[HSE] stack of Si3N4 on the polar faces of Al0.25Ga0.75N, interface 1, the metal face, (0001), of Al0.25Ga0.75N against Si3N4 (remark: one small model of the interface; this method missed its lab check): VBO (VBM of Al₀.₂₅Ga₀.₇₅N minus VBM of amorphous Si₃N₄) = -0.73 eV, electron barrier height from the Al₀.₂₅Ga₀.₇₅N CBM to the amorphous Si₃N₄ CBM = 1.45 eV
[HSE] stack of Al-doped HfO2/SiO2 on Si(001), interface 1, the upper (001) face of Si against SiO2 (remark: one small model of the interface; this method missed its lab check): valence band offset of silicon with amorphous SiO₂, as VBM of silicon minus VBM of the amorphous SiO₂ = 3.61 eV, CB offset for electrons in silicon at the barrier of amorphous SiO₂, EC(a-SiO₂) − EC(Si) = 2.73 eV
[TASK] Al₂O₃ film on Ge(001), interface 2, the lower (001) face of Ge against Al2O3 (remark: one small model of the interface; the same calculation in HSE06 missed its lab check): valence band offset of germanium with amorphous Al₂O₃, as VBM of germanium minus VBM of the amorphous Al₂O₃ = 1.77 eV, CB offset for electrons in germanium at the barrier of amorphous Al₂O₃, EC(a-Al₂O₃) − EC(Ge) = 3.62 eV
[TASK] SiO₂ film on Si(110), at interface 1 (remark: one small model of the interface; the same calculation in HSE06 missed its lab check): valence band offset of silicon with amorphous SiO₂, as VBM of silicon minus VBM of the amorphous SiO₂ = 3.29 eV, CB offset for electrons in silicon at the barrier of amorphous SiO₂, EC(a-SiO₂) − EC(Si) = 4.20 eV